First-principles data

Compound	Space group	Case	Method	Remark	Formation energy [eV]
In3GaN4	R-3m	neutral N vacancy (next to 3 Ga and 3 In), 32-atom cell, from the pure elements	DFT (LDA)	doubtful: it includes the strain energy of another functional's geometry	1.82
monoclinic Gd₂Cl₃	C2/m	neutral Gd vacancy defect (5-fold site), 30-atom cell, Cl-rich growth conditions	MACE-MPA-0 (machine-learned potential)	-	-3.44
orthorhombic Hg₃Cd₄Te₇	Imm2	neutral antisite Te on the Hg sublattice (site 2 of 3), supercell size: 28 atoms, reference: pure elements	MACE-MPA-0+D3(BJ) (machine-learned potential)	-	1.12
Ge5Se6	C2/m	neutral Ge vacancy (site 3 of 3), 33-atom cell, Ge-rich	SG4	doubtful: it includes the strain energy of another functional's geometry	0.74
tetragonal Ga₂Pt₂Ba	P4/nmm	neutral Ba vacancy defect, supercell size: 30 atoms, reference: pure elements	PET-MAD-S 1.6 (machine-learned potential)	-	3.63
monoclinic Ti₇WSi₅Ge₃	Pm	neutral Si vacancy defect (site 2 of 5), supercell size: 32 atoms, reference: pure elements	DFT (PBEsol)	-	2.21
Ca2Ir2GaSi	P4mm	neutral H interstitial, 24-atom cell, from the pure elements	r2SCAN+D3(BJ)	-	-0.46
Cd2ZnSSe2	P3m1	neutral Cd vacancy (site 2 of 4), 36-atom cell, from the pure elements	DFT (PBEsol)	-	3.78